{"compound": "ordered Fe3Ge0.5Si0.5", "space_group": "P4/mmm", "method": "DFT-PBEsol", "density of electronic states g(E) within roughly 0.4 eV on either side of the Fermi level [states/eV per atom]": 0.945, "spin polarization P close to the Fermi level [%]": -50.62, "largest atomic spin magnetic moment [μB]": 2.134}